{"formula": "amorphous SiO2 with 4.1 OH per nm²", "case": "tricarbonyl(2,3-dimethylbutadiene)ruthenium adsorbed on a full inhibitor layer of bis(dimethylamino)dimethylsilane (bound by SiMe2(NMe2)2 + H* → SiC4H12N* + C2H7N; 2.1 per nm²), less one molecule per cell,, 1.45 nm² cell, gas at 10 Pa", "xc": "transition-state theory on rev-vdW-DF2//r2SCAN+rVV10", "remark": "not checked against measurements; one patch of a glass that a learned potential made; the reference layer relaxed to a lower form; the slab has a lower form; with estimated vibrations", "lg θeq for molecular adsorption at 250 °C, with no reactions considered": -10.1}
{"formula": "clean W(110)", "case": "tetrakis(tert-butoxo)hafnium adsorbed on a full inhibitor layer of acetic acid (bound by AcOH → C2H3O2* + ½ H2; 7.4 per nm²), supercell area 1.48 nm², p_gas = 10 Pa", "xc": "transition-state theory on r2SCAN+rVV10", "remark": "not checked against measurements; with estimated vibrations", "lg θeq for molecular adsorption at 250 °C, with no reactions considered": -10.7}
{"formula": "amorphous Si3N4 film surface with NH2 and NH site densities of 4.3 and 4.3 nm⁻², respectively", "case": "TiCl4 adsorbed on a full inhibitor layer of acetylacetone (enol) (bound by Hacac + NH2* → C5H7O2* + NH3; 3.4 per nm²), supercell area 1.16 nm², p_gas = 10 Pa", "xc": "transition-state theory on r2SCAN+rVV10", "remark": "not checked against measurements; one patch of a glass that a learned potential made; the slab has a lower form; with estimated vibrations", "lg θeq for molecular adsorption at 250 °C, with no reactions considered": -3.5}
{"formula": "bare Ru(0001)", "case": "Mo(C6H6)2 adsorbed, 1.01 nm² cell, gas at 10 Pa", "xc": "transition-state theory on r2SCAN+rVV10", "remark": "a structure isn't fully relaxed; crowded by its periodic images; the adsorbed molecule has a nearly broken bond", "lg θeq for molecular adsorption at 250 °C, with no reactions considered": 0.0}
{"formula": "(2×1)-O/Mo(110) with 1/2 ML of O at 3-fold sites", "case": "tetrakis(dimethylamido)hafnium adsorbed, supercell area 1.12 nm², p_gas = 10 Pa", "xc": "transition-state theory on rev-vdW-DF2//r2SCAN+rVV10", "remark": "not checked against measurements; the adsorbed molecule has a nearly broken bond", "lg θeq for molecular adsorption at 250 °C, with no reactions considered": 0.0}
{"formula": "amorphous HfO2 surface with an OH density of 6.7 nm⁻²", "case": "tetrakis(dimethylamido)hafnium adsorbed on a full inhibitor layer of ethanol (bound by EtOH + OH* → C2H5O* + H2O; 5.9 per nm²), supercell area 1.19 nm², p_gas = 10 Pa", "xc": "transition-state theory on r2SCAN+rVV10", "remark": "not checked against measurements; one patch of a glass that a learned potential made; with estimated vibrations", "lg θeq for molecular adsorption at 250 °C, with no reactions considered": -8.0}
{"formula": "amorphous Al2O3 with 7.2 OH per nm²", "case": "dicarbonyl(methylcyclopentadienyl)(nitrosyl)molybdenum adsorbed on a full inhibitor layer of acetic acid (bound by AcOH + OH* → C2H3O2* + H2O; 5.4 per nm²), 1.11 nm² cell, gas at 10 Pa", "xc": "transition-state theory on HSE06-D3(BJ)//r2SCAN+rVV10", "remark": "not checked against measurements; one patch of a glass that a learned potential made; the reference layer relaxed to a lower form; the slab has a lower form; with estimated vibrations", "lg θeq for molecular adsorption at 250 °C, with no reactions considered": -8.6}
{"formula": "pristine (100) surface of TiN", "case": "bis(cyclopentadienyl)ruthenium adsorbed on a full inhibitor layer of trimethoxy(propyl)silane (bound by Si(nPr)(OMe)3 → SiC5H13O2* + CH3O*; 1.7 per nm²), less one molecule per cell,, supercell area 1.78 nm², p_gas = 10 Pa", "xc": "transition-state theory on rev-vdW-DF2//r2SCAN+rVV10", "remark": "not checked against measurements; with estimated vibrations", "lg θeq for molecular adsorption at 250 °C, with no reactions considered": -6.0}
{"formula": "bare Cu(111)", "case": "HfCl4 adsorbed on a full inhibitor layer of butylphosphonic acid (bound by BuPO3H2 → PC4H10O3* + ½ H2; 5.4 per nm²), less one molecule per cell,, 1.48 nm² cell, gas at 10 Pa", "xc": "transition-state theory on rev-vdW-DF2//r2SCAN+rVV10", "remark": "not checked against measurements; the adsorbed precursor has a lower state, perhaps behind a barrier; the reference layer relaxed to a lower form; with estimated vibrations", "lg θeq for molecular adsorption at 250 °C, with no reactions considered": -11.0}
{"formula": "2×1-reconstructed Si(100) with both atoms of each dimer terminated by one H apiece", "case": "(tert-butyl)phosphine adsorbed, supercell area 1.18 nm², p_gas = 10 Pa", "xc": "transition-state theory on optB88-vdW//r2SCAN+rVV10", "remark": "not checked against measurements", "lg θeq for molecular adsorption at 250 °C, with no reactions considered": -8.6}